Simulation summary

| Crystal | Symmetry | System | Method | Remark | Result |
|---|---|---|---|---|---|
| Co3Pt2 | P-3m1 | +1.5% isotropic strain within the (0001) plane | MACE-MPA-0 (machine-learned potential) | - | elastic strain energy 7.535 meV/atom; mean in-plane stress σ∥ (positive = tensile) 5.841 GPa |
| Al4CO4 | Cmc21 | - | HSE | - | distance from aluminum to the furthest atom in its first coordination sphere 1.954 Å |
| In6AlAs6P | R3m | - | HSE | - | calculated VBM–CBM gap 0.68 eV |
| TaPt4S6Se4 | P3m1 | - | OFR2 | doubtful: it includes the strain energy of another functional's geometry | ΔHf -0.55 eV per atom |
| Zn3InBiSe6 | R3 | - | TASK | - | calculated minimum direct energy gap 2.716 eV |
| Cd3ZnS4 | R-3m | - | r²SCAN | - | average volume per atom 19.3 Å3/atom |
| VMnSe5 | P21/m | on the lattice of NbMnSe5 | HSE | - | total magnetic moment per atom 0.57 μB per atom |
| Sn5Se7 | P-3m1 | on the lattice of Sn5Te7 | r2SCAN+rVV10 | - | average distance from each atom to its closest neighbor 2.851 Å; average distance from the Se site to its first coordination shell 2.936 Å |
| W2MoTiTe8 | P3m1 | - | mBEEF | doubtful: it includes the strain energy of another functional's geometry | ΔHf -0.25 eV per atom |
| CsRb3Mg2Sn2 | Pm | - | PET-OMAD-S (machine-learned potential) | - | lowest optical phonon frequency at Γ (imaginary shown as negative) 40.64 1/cm |
| Cs2H4AsPO8 | C2 | - | HSE | - | calculated minimum direct energy gap 6.336 eV |
| MnTe2 | Cmce | +0.8% biaxial strain in the (001) plane | HSE | - | calculated VBM–CBM gap 0.00 eV |
| RbNaGeF6 | P312 | - | PET-MAD-S 1.6 (machine-learned potential) | without LO-TO splitting | highest Γ-point phonon frequency 593 1/cm |
| Cs2CrClBr5 | I4mm | +2.4% biaxial strain in the (001) plane | LAK | - | density of states within about 0.2 eV of the Fermi energy 1.133 states/eV per atom; spin polarization around the Fermi energy 72.69 %; largest single-site spin moment (m_max) 2.920 μ_B |
| TiCo2Ga | Fm-3m | - | GAM | - | calculated VBM–CBM gap 0.00 eV |
| InSnO3 | P-31m | - | PBEsol+D3 | - | directional harmonic mean hole mass ⟨1/mh*⟩⁻¹ 0.803 m0 |